DFT results

crystal & case & theory & remark & ¹⁷O quadrupolar coupling constant C_Q [MHz] & EFG tensor asymmetry \\
\hline
glassy InGaZnO4 & O atom (bonded to 2 Ga and 2 Zn; to 1 Ga and 2 Zn without the defect; 2.97 Å from the defect) at interstitial H (charge -1; as H on metal; nearest metals Zn at 1.7 Å, Zn at 1.8 Å, Ga at 3.0 Å, Ga at 3.0 Å and Zn at 3.2 Å) & r2SCAN meta-GGA & such values missed their lab check; a learned potential made the glass; usually not the lowest form at this charge & -3.39 & 0.25 \\